First-principles data

Crystal	Symmetry	Case	Method	Result
In2Mg	I4/mcm	-	optB88-vdW	density of states within about 0.2 eV of the Fermi energy 0.432 states/eV per atom
tetragonal LaLuV<sub>2</sub>O<sub>8</sub>	I-4m2	-	CHGNet 0.3.0 (machine-learned potential)	volume 14.3 Å^3/atom
tetragonal Ba<sub>2</sub>ZnO<sub>2</sub>ClBr	I4mm	-	GAM	compression modulus 38 GPa
In2SnBi2	C2/m	-0.5% biaxial strain in the (100) plane	r2SCAN	calculated E<sub>g</sub> 0.00 eV
orthorhombic BiCuO<sub>4</sub>	Cmmm	-1% biaxial strain in the (001) plane	PET-OMat-S (machine-learned potential)	lowest optical phonon frequency at Γ (imaginary shown as negative) 57.78 1/cm
tetragonal MoCuAl<sub>2</sub>	P4/mmm	-	r2SCAN	cell parameter a 3.996 angstrom; c-axis lattice parameter 3.497 angstrom; density 6.349 g/cm^3; average nearest-neighbour interatomic distance 2.655 angstrom
orthorhombic InAl<sub>4</sub>As<sub>3</sub>Sb<sub>2</sub>	Imm2	-	HSE06	calculated E<sub>g</sub> 1.55 eV
ZnSiN2	R-3m	-	PET-MAD-S 1.6 (machine-learned potential)	shear modulus (VRH average) 116.2 GPa; polycrystalline Young's modulus (Hill) 301.8 GPa; second-order elastic constant C<sub>11</sub> 541.5 GPa; second-order elastic constant C<sub>12</sub> 142.3 GPa; second-order elastic constant C<sub>13</sub> 84.55 GPa; second-order elastic constant C<sub>33</sub> 540.0 GPa